DFT results

* trigonal Te, neutral O interstitial, 27-atom supercell, referenced to the pure elements: DFT (PBEsol) (remark: doubtful) formation energy -0.7 eV
* MgSnBi₂ (R3m), (112̄0) slab, thickness t = 4.8 Å: DFT (PBE) electron affinity 4.0 eV